* antifluorite Na2Se: PET-OMAD-S (machine-learned potential) aggregate compressional wave velocity V_P 3.963 km s⁻¹, S-wave velocity of the polycrystalline material 2.282 km s⁻¹, θ_D from elastic constants 254.7 K